r²SCAN+rVV10 run on half-Heusler TiNiGe (F-43m), (110) surface, 9.9 Å film finished: surface energy = 2.64 J m⁻²
r²SCAN run on BaIrCu (C2/m), (1 0 0)-oriented surface, t_film = 21.2 Å finished: surface energy = 0.60 J m⁻²